First-principles data

* monoclinic Y$_{2}$NiZn (P2$_{1}$/m), under uniaxial strain of -0.8% in the [001] direction: MACE-MPA-0 (machine-learned potential) energy relative to the unstrained cell 0.121 meV/atom, uniaxial stress, positive in tension -0.220 GPa
* trigonal Sr$_{2}$CdZnO$_{2}$S$_{2}$ (P3m1): LAK theoretical band gap 2.81 eV
* monoclinic ordered TiS$_{0.5}$Te$_{1.5}$ (Pm): optPBE-vdW (remark: doubtful: it includes the strain energy of another functional's geometry) formation energy -0.91 eV per atom
* tetragonal Zr$_{2}$RuPt$_{3}$Si$_{4}$ (P$\bar{4}$m2), at 5 GPa: MS-PBEl density of states within about 0.2 eV of the Fermi level 0.335 states/eV per atom
* Cs2Cu2Cd2Se3S (Cm), +2.25% uniaxial strain along [100]: M06-SX theoretical smallest direct gap 3.402 eV
* orthorhombic Pd$_{2}$As (Cmc2$_{1}$), (001) plane strained biaxially by -2.4%: PET-MAD-S 1.6 (machine-learned potential) energy relative to the unstrained cell 6.739 meV/atom, mean in-plane stress, positive in tension -2.972 GPa
* monoclinic Cd$_{3}$Zn$_{4}$SSe$_{6}$ (Cm), under uniaxial strain of +1.5% in the [010] direction: r2SCAN meta-GGA electron effective mass 0.12 electron masses
* CrRuP (Pnma): r2SCAN meta-GGA volume 13.4 Å³ per atom
* trigonal Hf$_{3}$Zr$_{2}$RuN$_{6}$ (P3m1): DFT (PBEsol) density of states within about 0.4 eV of the Fermi level 0.369 states/eV per atom
* CoNi2Se4 (C2/m), -0.5% biaxial strain in the (010) plane: MACE-MPA-0 (machine-learned potential) volume 16.5 Å³ per atom
* monoclinic SnGe$_{2}$Se$_{3}$ (P2$_{1}$/m): r²SCAN+rVV10 formation energy -0.28 eV per atom
* monoclinic CoCu$_{6}$ (C2/m): HSE06 hybrid DFT (remark: doubtful: it includes the strain energy of another functional's geometry) formation energy 0.05 eV per atom
* In6GaAlN8 (P3m1), +2.4% biaxial strain in the (0001) plane: PET-OMat-S (machine-learned potential) volume 15.2 Å³ per atom
* Zn6SSe2Te3 (Pm), -1.5% biaxial strain in the (001) plane: DFT (PBEsol) volume 24.0 Å³ per atom
* ZnGa2SeTe3 (P1), P1 order with 50% unlike pairs: r2SCAN meta-GGA volume 29.1 Å³ per atom
* MnCoPtAl (F-43m): SevenNet-l3i5 (machine-learned potential) bulk modulus 173 GPa
* trigonal CsPtO$_{6}$I (P312): r2SCAN meta-GGA lowest optical phonon at the zone centre (negative if imaginary) 51.55 cm⁻¹
* hexagonal YRh$_{3}$Si$_{2}$ (P6/mmm): DFT-LDA density of states within about 0.2 eV of the Fermi level 0.280 states/eV per atom
* cubic CrAl (Fd$\bar{3}$m): WC largest spin moment on one atom 1.358 μB
* Ag2CdZn3Ga2S8 (P1), at 8 GPa: DFT-LDA electron effective mass 0.16 electron masses
* TiNi3Ge2 (P63/mmc): PET-OMat-S (machine-learned potential) formation energy -0.44 eV per atom
* trigonal Nb$_{3}$Al$_{2}$Mo$_{4}$ (P$\bar{3}$m1), under uniaxial strain of -1.5% in the [1$\bar{1}$00] direction: PET-MAD-S 1.6 (machine-learned potential) volume 16.2 Å³ per atom
* Zr2SnS6 (P-3m1), -3.6% biaxial strain in the (0001) plane: r²SCAN+D3(BJ) volume 21.5 Å³ per atom
* Cr7Ga3 (C2/m): MACE-MPA-0 (machine-learned potential) bulk modulus 125 GPa